{"formula": "MoNb2Se3Te3", "sg": "P3m1, trigonal", "xc": "vdW-DF-cx", "density of states within about 0.2 eV of the Fermi level [states/eV per atom]": 0.625}
{"formula": "NiMnSb2O8", "sg": "Cmmm, orthorhombic", "xc": "PBEsol+DMFT", "calculated band gap [eV]": 1.98}
{"formula": "InV4NiSe8", "sg": "F-43m, cubic", "xc": "LDA", "density of states within about 0.4 eV of the Fermi level [states/eV per atom]": 0.512, "spin polarisation near the Fermi level [%]": -14.20, "largest spin moment on one atom [μB]": 1.455}
{"formula": "Sn3Se4", "sg": "C2/m, monoclinic", "xc": "HSE", "remark": "doubtful: it includes the strain energy of another functional's geometry", "formation energy [eV per atom]": -0.34}
{"formula": "Zr3Ni4Ge4", "sg": "Immm, orthorhombic", "case": "+1.2% biaxial strain in the (001) plane", "xc": "SevenNet-l3i5 (machine-learned potential)", "energy relative to the unstrained cell [meV/atom]": 3.630, "mean in-plane stress, positive in tension [GPa]": 3.108}
{"formula": "Hf5C4O", "sg": "R-3m, rhombohedral", "xc": "SevenNet-l3i5 (machine-learned potential)", "formation energy [eV per atom]": -1.34}
{"formula": "Nb4Ag", "sg": "I4/m, tetragonal", "case": "on the lattice of Mo4Ag", "xc": "rev-vdW-DF2", "density of states within about 0.2 eV of the Fermi level [states/eV per atom]": 0.911}
{"formula": "CaAl2Te4", "sg": "I422", "case": "+1% biaxial strain in the (110) plane", "xc": "GGA-PBEsol", "mean electron effective mass [electron masses]": 0.27}